First-principles data

At the an estimate of Eu²⁺'s light (r2SCAN+U ΔSCF and a learned potential's force constants) level, Sr6Mg7H26 in #12 shows an estimated energy difference between the Eu(II) absorption and emission maxima of 0.78 eV and an estimated Eu²⁺ emission bandwidth at room temperature of 415 meV.
At the r2SCAN+U ΔSCF estimate (by force constants at a structure that a learned potential relaxed and DFT didn't) level, Ba2Ca(BO3)2 in #12 shows an estimated energy difference between the Eu(II) absorption and emission maxima of 0.33 eV and an estimated Eu²⁺ emission bandwidth at room temperature of 233 meV.
According to an estimate of the light of Eu²⁺ (r2SCAN+U ΔSCF and a learned potential's force constants for a structure that it relaxed and DFT didn't), beta-silylpotassium has an estimated energy difference between the Eu(II) absorption and emission maxima of 0.60 eV and an estimated Eu²⁺ emission bandwidth at room temperature of 332 meV.
According to an estimate of the light of Eu²⁺ (r2SCAN+U ΔSCF and a learned potential's force constants for a structure that it relaxed and DFT didn't), K2SiS3 (potassium metathiosilicate) in #12 has an estimated energy difference between the Eu(II) absorption and emission maxima of 0.54 eV and an estimated Eu²⁺ emission bandwidth at room temperature of 286 meV.
According to an estimate of Eu²⁺'s light (r2SCAN+U ΔSCF and a learned potential's force constants), KCaP in #62 has an estimated energy difference between the Eu(II) absorption and emission maxima of 0.26 eV and an estimated Eu²⁺ emission bandwidth at room temperature of 201 meV.
According to an estimate of Eu²⁺'s light (r2SCAN+U ΔSCF and a learned potential's force constants), CaMgSiS4 in #62 has an estimated energy difference between the Eu(II) absorption and emission maxima of 0.27 eV and an estimated Eu²⁺ emission bandwidth at room temperature of 209 meV.
At the an estimate of Eu²⁺'s light (r2SCAN+U ΔSCF and a learned potential's force constants) level, Sr3PO4N in #186 shows an estimated energy difference between the Eu(II) absorption and emission maxima of 0.38 eV and an estimated Eu²⁺ emission bandwidth at room temperature of 253 meV.
According to an estimate of Eu²⁺'s light (r2SCAN+U ΔSCF and a learned potential's force constants), CaSiN2 (calcium silicon nitride) in #33 has an estimated energy difference between the Eu(II) absorption and emission maxima of 0.31 eV and an estimated Eu²⁺ emission bandwidth at room temperature of 226 meV.